First-principles data

Within r²SCAN+rVV10, the band of the antisymmetric N-H stretch of weakly hydrogen-bonded NH2 bonded to Hf and Si (one mode per cell) at the reacting site after the step N-H* + HfCl4 → N-HfCl3* + HCl on (101) surface of α-cristobalite SiO2 with 4.9 NH2 groups per nm² (1.6 nm² supercell) (remark: such values missed their lab check in r2SCAN+rVV10; one of several forms of this termination; the product may have lower forms) is found to have a harm. freq. of 3478 cm^-1 and a harmonic wavenumber ν̃ of the deuterated analogue (D instead of H) of 2553 cm^-1.